Computed values

LDA run on perovskite SrTiO₃/SrZrO₃ (110) superlattice, 2 and 2 cation planes in turn, stress-free, space group Pc, pseudocubic axes a ≤ b (remark: the same calculation in r2SCAN+rVV10 missed its lab check; the cell is polar, so this may be a frozen ferroelectric's response; omits the quantum motion that keeps real SrTiO3 non-polar) finished: a-axis soft-mode frequency = 69 1/cm, soft-mode wavenumber along b = 69 1/cm, ω_soft (E ∥ c) = 151 1/cm, fraction of the a-axis ionic permittivity due to the soft mode = 0.15, soft-mode fraction of the ionic dielectric constant along b = 0.15, soft-mode fraction of the ionic dielectric constant along c = 0.18
TASK run on Ge vacancy with added 2 H near the interface of pseudomorphic Si0.5Ge0.5 on Si(001), 3.5 Å into the Si0.5Ge0.5 from interface 1 (remark: one site in one model; the same calculation in HSE06 missed its lab check) finished: thermodynamic charge transition level ε(0/-1) referenced to the Si₀.₅Ge₀.₅ valence band maximum = 0.32 eV, thermodynamic charge transition level ε(-1/-2) referenced to the Si₀.₅Ge₀.₅ valence band maximum = 0.71 eV
harmonic transition-state theory on optB88-vdW//rev-vdW-DF2 run on Si₂H₆* + F* → SiH₃SiH₂* + HF* on Si-terminated Mo₃Si(110) with a F precoverage of 14.8 per nm², 1.35 nm² cell (remark: the same calculation in rev-vdW-DF2 missed its lab check on clean surfaces' barriers; the surface itself rearranges; the layer rearranges into a lower form than its reference; it may split as it lands; the layer has a lower arrangement that the search missed; the barrier may be too high, as the path starts above the reactants' lowest state; the layer rearranges into a higher form than its reference, and a lower one may exist; may include a further rebuilding of the surface) finished: log10 k_fwd (s⁻¹ per site, unit coverages) at 200 °C = -12.2, log10 k_fwd (s⁻¹ per site, unit coverages) at 300 °C = -8.2, log10 k_fwd (s⁻¹ per site, unit coverages) at 400 °C = -5.3
harmonic transition-state theory on RPBE//rev-vdW-DF2 run on N,N'-dimethylacetamidinate detachment from adsorbed Al(Me-amd)I2 on aluminum-terminated Ni₂Al₃(10-11), leaving AlI₂* and Me-amd*, Me-amd: N,N'-dimethylacetamidinate (remark: only an estimate, as no saddle converged) finished: 300 °C reverse rate constant per site at unit coverages, log10(k/s⁻¹) = -5.6, log10 of the reactive uptake coefficient per gas-surface collision at T = 300 °C = -11.7
HSE06 on r²SCAN+rVV10 geometries run on Ca-doped antipolar o-HfO₂ (Pbca), Ca on 3.12% of cation sites, 1.56% compensating and 3.12% uncompensated V_O as fractions of O sites, stress-free, one quasi-random Hf31CaO61 cell (remark: not checked against measurements) finished: calculated bandgap (counting any defect levels) = 2.45 eV
PBEsol on rescaled r²SCAN geometries run on orthorhombic molybdenum nitride MoN [Pnma, orthorhombic], B bound to the Mo vacancy, B next to 3 N, including the vacancy's formation, B taken from B2H6 with release of H2, removed Mo referred to the pure element (remark: not checked against measurements; the defect's cell may have distorted, which slightly raises its energy) finished: E_sol (no ZPE) = 2.00 eV, dissolution energy with r2SCAN zero-point correction = 1.72 eV
LAK on r²SCAN geometries run on a-In-Ga-O (cation ratio In:Ga = 1:1), O atom (bonded to 1 In and 3 Ga; 2.87 Å from the defect) at an O vacancy with one H 2.4 Å away (charge -1; as H on metal; the missing O was bonded to 1 In and 2 Ga; the metals nearest to the vacant site are Ga at 1.3 Å, In at 1.9 Å, Ga at 2.2 Å, Ga at 3.6 Å and In at 3.6 Å) (remark: such values missed their lab check; a learned potential made the glass; metals trap two of the electrons, and in HSE06 such forms are almost never as stable as charge +1) finished: ¹⁷O NMR quadrupolar coupling parameter C_Q = 3.82 MHz
r²SCAN-D4//ωB97X-D3(BJ) run on the gas-phase oxidative addition Ir(MeCp) + HBr → IrH(MeCp)Br (remark: the same calculation in ωB97M-V missed its lab check on transition metals' reaction enthalpies; strong spin-orbit coupling is left out) finished: Δ_rH(298 K) = -373.0 kJ/mol